{"formula": "CuClI", "sg": "P-1", "xc": "SevenNet-0 (machine-learned potential)", "lowest Γ-point phonon frequency excluding acoustic modes (imaginary reported as negative) [1/cm]": 20.04}
{"formula": "Li2Sc2TiRu3O12", "sg": "P1", "xc": "r²SCAN", "volume [Å^3/atom]": 10.2}
{"formula": "Ta4AlB10", "sg": "P6/mmm", "xc": "HSE", "DOS near EF (about ±0.4 eV) [states/eV per atom]": 0.211, "modulus of rigidity (Hill average) [GPa]": 170.6, "Young's modulus (Voigt–Reuss–Hill average) [GPa]": 425.2, "second-order elastic constant C11 [GPa]": 620.7, "second-order elastic constant C12 [GPa]": 103.9, "second-order elastic constant C13 [GPa]": 165.0}
{"formula": "VSn2PtSe8", "sg": "P2/m", "xc": "PBEsol+DMFT", "largest lasting magnetic moment of any d shell in the paramagnetic regime [μ_B]": 1.696, "max. instantaneous d moment [μ_B]": 2.256}
{"formula": "LaYSi2O7", "sg": "C2", "xc": "HSE06+BSE", "remark": "doubtful", "binding energy of the lowest zero-momentum exciton [eV]": 0.911, "energy of the first bright exciton [eV]": 5.627, "refractive index at 589 nm including excitonic effects": 1.842}
{"formula": "HgZnSe2", "case": "(100) film, approximately 11 Å in thickness, {10-10}-oriented in the parent hexagonal frame, tellurium in place of the outermost selenium", "xc": "PBEsol+D3(BJ)", "conduction band minimum below the vacuum level [eV]": 4.13}
{"formula": "In3GaSe2S2", "sg": "Pm", "xc": "rev-vdW-DF2", "volume [Å^3/atom]": 26.9}
{"formula": "In5AlSb6", "sg": "P3m1", "xc": "PBE0", "theoretical max. energy gap near EF [eV]": 1.141, "theoretical electronic gap between occupied and empty levels [eV]": 1.141}